First-principles data

compound	case	theory	remark	shortest Mn-O distance from the solute [Å]	shortest Mn-Ru distance from the solute [Å]	Bader charge of the Mn solute [e]	Hirshfeld magnetic moment of the Mn solute [μB]	Voronoi volume of the Mn solute [Å³]
Mn substituting for Ru at the metastable form of the coincidence interface of RuAl(110) with O-terminated α-quartz SiO2(0001)	lowest-energy site, one solute atom per 1.26 nm², 10:6 surface unit cell match, twist angle 0°, SiO2 strain 1.1% and -1%	r2SCAN meta-GGA	an idealized interface, with no sites tried inside the SiO2; the partner has distorted; the clean interface may be only metastable; the host has moments that may be an artifact; the interface was relaxed in a higher electronic state	1.99	2.53	1.04	3.88	15.3